First-principles data

r2SCAN+rVV10 run on Zn5Ca (space group P6/mmm) finished: bulk modulus = 76 GPa
r2SCAN meta-GGA run on Zn15Sm2Li2 (space group R-3m) finished: bulk modulus = 84 GPa
r2SCAN+rVV10 run on Cd3TeSe2 (space group Cc) finished: bulk modulus = 50 GPa
r2SCAN meta-GGA run on AlReGe (space group I4mm) finished: bulk modulus = 207 GPa